Simulation summary

Formula; Space group; System; Method; Result
Ti6Ga2N; P-3m1; double counting: fixed, bands: r2scan, kelvin: 600; r2SCAN+DMFT at 600 K with a fixed double counting, paramagnetic; "charge gap of the paramagnetic DMFT solution 0.0 eV; mass enhancement m*/m from DFT+DMFT 1.27; coefficient of the T-linear electronic heat capacity per formula unit in DMFT 25.0 mJ/(mol K²); maximum persistent local magnetic moment along one axis in the paramagnetic state (DMFT) 0.20 μB; largest instantaneous local magnetic moment along one axis from DMFT 1.60 μB"
BaInO3; Pm-3m; (211) surface; r²SCAN; surface energy σ 0.8 J/m^2